DFT results

According to DFT (PBE), AcTe (Pm-3m) has a largest local moment of 0.13 Bohr magnetons, a saturation magnetization of 0.05 T, a magnitude of the spin polarization at the Fermi level of 2 % and an energy of the lowest non-ferromagnetic order relative to the ferromagnetic state of 9 meV per magnetic atom.
According to r2SCAN+rVV10, Ca2Sr4Se3Cl6 (P31m) has a calculated band-gap energy of 3.9 eV.
At the DFT (PBE) level, RhBa2 (Cmcm) shows a magnetic moment of 0.0 Bohr magnetons per atom.
According to r2SCAN+rVV10, BiSbS3 (Pnma) has a magnetic moment of 0.0 Bohr magnetons per atom.
At the r2SCAN meta-GGA level, Al2Ga4La3Sr (Pmmn) shows a magnetic moment of 0.0 Bohr magnetons per atom.
According to RPBE, Ir3OsNi4(112) (P-4m2) has a N adsorption energy (RPBE) of -0.43 eV, an O adsorption energy (RPBE) of 0.06 eV and a ΔE_N* − ΔE_O* (RPBE) of -0.49 eV.
At the DFT (PBE) level, Cd4Au3Pt9 (Pm) shows an atomic volume of 17 A^3/atom.
According to r2SCAN+rVV10, Ni2BaSi2(105) (I4/mmm) (no spin) (remark: perhaps lowered by a distortion) has a γ_surf of 1.2 J m-2.